Compound & Space group & Method & V/N [Å³ per atom] \\
\hline
rhombohedral LaNaSe$_{2}$ & No. 166 & r²SCAN+rVV10 & 28.0 \\
Cu2CdSnTeS3 & Cm & r²SCAN+rVV10 & 22.9 \\